Calculated properties

ScSb (P63/mmc, hexagonal), pressurized to 1 GPa by DFT (r2SCAN) → resistivity at 300 K 20.9 μΩ cm
Mg2NiO3 (Immm) by hybrid DFT (HSE06) → volume 9.2 Å³/atom
CoAlSi (F-43m) by DFT (LDA) → elastic constant C44 63.19 GPa, Poisson's ratio (Hill average) 0.334, longitudinal speed of sound in a polycrystal 7.133 km/s, transverse speed of sound in a polycrystal 3.564 km/s, elastic Debye temperature 504.9 K
YGaN2 (P3m1, trigonal), lattice parameters set to YAlN2 values by DFT (PBEsol) → bulk modulus 149 GPa
Ga4PAs2Sb (P-4m2) by hybrid DFT (HSE06) → electron effective mass 0.07 m_e
ordered ZnS0.5Se0.5 (I-42d, tetragonal), +1% isotropic strain within the (110) plane by BLYP (remark: doubtful: the differences between the cells may be largely numerical noise or rounding; without LO-TO splitting) → highest zone-center phonon 289 cm-1
HfNi2Si2 (I4/mmm, tetragonal), pressurized to 20 GPa by DFT (PBEsol) (remark: without LO-TO splitting) → highest zone-center phonon 601 cm-1
HfPtPd2 (P4/mmm) by hybrid DFT (HSE06) → volume 15.9 Å³/atom
GeC (R-3m, rhombohedral), -1% isotropic strain within the (0001) plane by PBEsol+D3(BJ) → energy relative to the unstrained cell 4.189 meV/atom, mean in-plane stress, positive in tension -4.941 GPa
NbCo2Zn (Fm-3m, cubic), (001) biaxial strain, ε∥ = +2.4%, ε⊥ = 0 by DFT (PBEsol) (remark: without LO-TO splitting) → highest zone-center phonon 214 cm-1
Tl2PBi (I-42d, tetragonal) by r2SCAN+SOC → volume 33.7 Å³/atom
NiWF6 (R-3, rhombohedral) by WC → formation energy -2.09 eV/atom
Na2ScSbSe4 (P2/m) by MACE-MPA-0 (machine-learned potential) (remark: without LO-TO splitting) → highest zone-center phonon 229 cm-1
Sr3BiBr3 (Pm-3m) by PET-OMAD-S+D3(BJ) (machine-learned potential) → lowest optical phonon at the zone centre (negative if imaginary) 36.22 cm⁻¹, mean lattice thermal conductivity at 300 K 1.568 W/(m K), mean lattice thermal conductivity at 300 K with a single isotope of each element 1.573 W/(m K)
Ir2Co4AlGa5 (I4/mmm, tetragonal) by DFT (PBEsol) → energy of mixing from IrCo2Al3 and IrCo2Ga3 in the P4/mmm structure 12.23 meV/atom, Poisson's ratio (Hill average) 0.310, longitudinal speed of sound in a polycrystal 5.459 km/s, transverse speed of sound in a polycrystal 2.863 km/s, elastic Debye temperature 413.9 K
RhCu2 (Fd-3m, cubic) by LDA+SOC → density of states within about 0.2 eV of the Fermi level 1.175 states/eV per atom, largest spin moment on one atom 0.436 μB, largest orbital moment on one atom, in size 0.066 μB
AgCuCdSiS4 (I-4) by MACE-MPA-0 (machine-learned potential) → lowest optical phonon at the zone centre (negative if imaginary) 41.51 cm⁻¹
TiGeO4 (Cmmm, orthorhombic), pressurized to 15 GPa by DFT (r2SCAN) → longest distance from O to its first shell of neighbours 1.938 Å, change in volume -5.348 %
Cu3Y2AlO6 (C2/m, monoclinic) by MACE-MPA-0 (machine-learned potential) → volume 13.7 Å³/atom
ordered Sn0.75Si0.25O2 (Cmmm, orthorhombic), lattice parameters set to Sn3GeO8 values by HISS+SOC → calculated band gap 4.30 eV
Al5As3Sb2 (Imm2) by DFT (r2SCAN) → lowest optical phonon at the zone centre (negative if imaginary) 63.42 cm⁻¹, mean lattice thermal conductivity at 300 K 37.77 W/(m K), mean lattice thermal conductivity at 300 K with a single isotope of each element 38.45 W/(m K)
Ba2ScO3F (P4/nmm, tetragonal) by SevenNet-l3i5+D3(BJ) (machine-learned potential) (remark: without LO-TO splitting) → highest zone-center phonon 586 cm-1
ZnBAlS4 (I-4, tetragonal) by PET-OMAD-S (machine-learned potential) → volume 18.4 Å³/atom
BeCd3STe3 (R3m, rhombohedral) by TM → calculated smallest direct gap 0.545 eV